DFT-r2SCAN run on Cu₂GeTe₂ (space group #164) finished: density ρ = 6.85 g/cm^3, E_compound − E_competing phases = 149 meV/atom, E_coh = 3.20 eV/atom